Simulation summary

1. GeSSe (space group P21/m, no. 11): PBE+D3(BJ) lowest q = 0 optical phonon frequency ν_opt (minus sign if imaginary) 88.93 1/cm
2. MoSi2-type Hf2Cu (space group I4/mmm, no. 139), at the lattice parameters of Hf2Pd: DFT (PBEsol) lowest q = 0 optical phonon frequency ν_opt (minus sign if imaginary) 111.5 1/cm
3. ZrO2 (space group Pca21, no. 29): PET-OMAD-S (machine-learned potential) lowest q = 0 optical phonon frequency ν_opt (minus sign if imaginary) 114.0 1/cm
4. AlInGa2O6 (space group R3): MACE-MPA-0 (machine-learned potential) lowest q = 0 optical phonon frequency ν_opt (minus sign if imaginary) 142.8 1/cm
5. CsCd4As3 (space group P4/mmm, no. 123): DFT (r2SCAN) lowest q = 0 optical phonon frequency ν_opt (minus sign if imaginary) 39.94 1/cm
6. RbKTe3 (space group Cmc21, no. 36): DFT (PBEsol) lowest q = 0 optical phonon frequency ν_opt (minus sign if imaginary) 41.57 1/cm
7. HgZnSTe (space group R3m), at 6 GPa: DFT (r2SCAN) lowest q = 0 optical phonon frequency ν_opt (minus sign if imaginary) 24.47 1/cm
8. ordered GeS0.5Se0.5 (space group R-3m, no. 166): SevenNet-l3i5 (machine-learned potential) lowest q = 0 optical phonon frequency ν_opt (minus sign if imaginary) -107.5 1/cm
9. ordered Ba0.5Ca0.5O (space group P4/mmm, no. 123): DFT (PBE) lowest q = 0 optical phonon frequency ν_opt (minus sign if imaginary) -207.5 1/cm, average ε_∞ 4.109
10. ordered Mg0.2Cd0.2Zn0.6Te (space group R3m, no. 160): PET-OMat-S (machine-learned potential) lowest q = 0 optical phonon frequency ν_opt (minus sign if imaginary) 23.86 1/cm
11. cubic LaAlO3 (space group Pm-3m, no. 221), under biaxial strain of +0.8% in the (001) plane: CHGNet 0.3.0 (machine-learned potential) lowest q = 0 optical phonon frequency ν_opt (minus sign if imaginary) 69.85 1/cm
12. MnFe2Ni9 (space group P-3m1, no. 164): MEAM (force field) lowest q = 0 optical phonon frequency ν_opt (minus sign if imaginary) 132.5 1/cm
13. Na2ClBr (space group R-3m): DFT (PBE) lowest q = 0 optical phonon frequency ν_opt (minus sign if imaginary) 86.28 1/cm, average ε_∞ 2.669, isotropically averaged refractive index n(λ → ∞) 1.634, Δn (n_e − n_o) -0.006
14. fluorite-type CoSi2 (space group Fm-3m): GFN1-xTB (tight binding) lowest q = 0 optical phonon frequency ν_opt (minus sign if imaginary) 307.5 1/cm
15. YHF2 (space group P4/mmm, no. 123): SevenNet-l3i5 (machine-learned potential) lowest q = 0 optical phonon frequency ν_opt (minus sign if imaginary) 64.57 1/cm
16. ordered CoGa0.5Al0.5 (space group P4/mmm, no. 123), uniaxial strain ε = +2% along [110]: PET-OMat-S (machine-learned potential) lowest q = 0 optical phonon frequency ν_opt (minus sign if imaginary) 174.2 1/cm
17. ordered AlP0.5As0.25Sb0.25 (space group Pmm2, no. 25), under biaxial strain of -1% in the (010) plane: GFN1-xTB (tight binding) lowest q = 0 optical phonon frequency ν_opt (minus sign if imaginary) 18.10 1/cm
18. Cu2O (space group Pn-3m, no. 224), under biaxial strain of +1.5% in the (001) plane, other dimensions fixed: DFT (PBEsol) lowest q = 0 optical phonon frequency ν_opt (minus sign if imaginary) 67.58 1/cm
19. HgTe (space group P63mc, no. 186): Stillinger-Weber (force field) lowest q = 0 optical phonon frequency ν_opt (minus sign if imaginary) 26.09 1/cm
20. ordered Cd0.5Zn0.5Se0.5Te0.5 (space group P3m1, no. 156), +2.4% strain along the [11-20] axis, no transverse cell relaxation: Stillinger-Weber (force field) lowest q = 0 optical phonon frequency ν_opt (minus sign if imaginary) 68.20 1/cm
21. Mn2Co2PdNi3 (space group Pmm2, no. 25): PET-OMat-S (machine-learned potential) lowest q = 0 optical phonon frequency ν_opt (minus sign if imaginary) 131.7 1/cm
22. Cu3Au-type HfRh3, pressure: 10 GPa: DFT (PBEsol) lowest q = 0 optical phonon frequency ν_opt (minus sign if imaginary) 149.3 1/cm
23. ordered Ag3P0.5As0.5 (space group P-6m2, no. 187): PET-OMAD-S (machine-learned potential) lowest q = 0 optical phonon frequency ν_opt (minus sign if imaginary) -39.56 1/cm
24. tetragonal YC2: MACE-MPA-0 (machine-learned potential) lowest q = 0 optical phonon frequency ν_opt (minus sign if imaginary) 282.7 1/cm
25. CdZn3SSe3 (space group R3m): DFT (PBEsol) lowest q = 0 optical phonon frequency ν_opt (minus sign if imaginary) 54.71 1/cm
26. ordered K1.5Li0.5O (space group Pn-3m, no. 224): MACE-MPA-0 (machine-learned potential) lowest q = 0 optical phonon frequency ν_opt (minus sign if imaginary) -231.0 1/cm
27. L10 FePt (space group P4/mmm, no. 123), under biaxial strain of -1% in the (001) plane: SevenNet-0 (machine-learned potential) lowest q = 0 optical phonon frequency ν_opt (minus sign if imaginary) 95.75 1/cm
28. ZrSSe, two-dimensional (2D) nanosheet, +1% in-plane biaxial strain: SevenNet-l3i5+D3(BJ) (machine-learned potential) lowest q = 0 optical phonon frequency ν_opt (minus sign if imaginary) 119.8 1/cm
29. cubic WO3, under biaxial strain of -0.8% in the (110) plane: PBE+rVV10L lowest q = 0 optical phonon frequency ν_opt (minus sign if imaginary) -274.9 1/cm
30. ZrTi3O8 (space group P2/m): DFT (r2SCAN) lowest q = 0 optical phonon frequency ν_opt (minus sign if imaginary) -117.9 1/cm
31. Bi2Sb2Se3Te3 (space group Pm): PET-MAD-S 1.6+D3(BJ) (machine-learned potential) lowest q = 0 optical phonon frequency ν_opt (minus sign if imaginary) 37.05 1/cm
32. wurtzite CdS (space group P63mc, no. 186), under biaxial strain of -1.6% in the (0001) plane: DFT (PBE) lowest q = 0 optical phonon frequency ν_opt (minus sign if imaginary) 42.99 1/cm